Calculated properties

O vacancy with added S near the amorphous Al<sub>2</sub>O<sub>3</sub>/amorphous In<sub>3</sub>GaZn<sub>2</sub>O<sub>8</sub> interface, z = 0.4 Å into amorphous Al<sub>2</sub>O<sub>3</sub>, with z = 0 at interface 1 | HISS (remark: one site in one model; a metastable level in HSE06; the same calculation in HSE06 missed its lab check) | Fermi level above the amorphous In<sub>3</sub>GaZn<sub>2</sub>O<sub>8</sub> VBM at which charge states +3 and +2 have equal formation energy: 1.48 eV | Fermi level above the amorphous In<sub>3</sub>GaZn<sub>2</sub>O<sub>8</sub> VBM at which charge states +2 and +1 have equal formation energy: 2.62 eV | Fermi level above the amorphous In<sub>3</sub>GaZn<sub>2</sub>O<sub>8</sub> VBM at which charge states +1 and 0 have equal formation energy: 1.86 eV
W on In's site near the interface of amorphous HfO2 on amorphous In3GaZn2O8, 1.3 Å into the amorphous In3GaZn2O8 from interface 1 | HISS (remark: one site in one model; the glass itself may hold the carrier; includes a wider rearrangement of the stack; the same calculation in HSE06 missed its lab check) | Fermi level above the amorphous In<sub>3</sub>GaZn<sub>2</sub>O<sub>8</sub> VBM at which charge states +3 and +1 have equal formation energy: 3.04 eV | Fermi level above the amorphous In<sub>3</sub>GaZn<sub>2</sub>O<sub>8</sub> VBM at which charge states +1 and 0 have equal formation energy: 3.05 eV